Calculated properties

* HfSn4S10 (space group C2/m): rVV10 (remark: without LO-TO splitting) highest optical phonon frequency at Γ 314 cm⁻¹
* MgZrAu2Si2 (space group P-6m2): DFT (PBEsol) (remark: without LO-TO splitting) highest optical phonon frequency at Γ 339 cm⁻¹
* Sc2HfN3 (space group I4/mmm): DFT (PBEsol) (remark: without LO-TO splitting) highest optical phonon frequency at Γ 586 cm⁻¹
* Pt6SiGe3 (space group C2/m), +1.6% strain applied along the [100] axis: DFT (r2SCAN) (remark: without LO-TO splitting) highest optical phonon frequency at Γ 282 cm⁻¹
* K2TeO3 (space group P321): DFT (r2SCAN) (remark: without LO-TO splitting) highest optical phonon frequency at Γ 771 cm⁻¹
* MoCrB2 (space group Amm2): DFT (r2SCAN) (remark: without LO-TO splitting) highest optical phonon frequency at Γ 782 cm⁻¹
* LiAg2SbS4 (space group I-4), +1% strain applied along the [110] axis: DFT (r2SCAN) (remark: without LO-TO splitting) highest optical phonon frequency at Γ 364 cm⁻¹
* Cu2ZnSnSeSTe2 (space group Cm): DFT (PBEsol) (remark: without LO-TO splitting) highest optical phonon frequency at Γ 284 cm⁻¹